Computed values

PET-MAD-S 1.6 (machine-learned potential) predicts that Ag5LiF6 (space group P-3m1) (-3% biaxial strain parallel to (0001), zero out-of-plane strain) has an energy relative to the unstrained cell of 9.656 meV/atom and a mean in-plane stress, positive in tension of -4.191 GPa.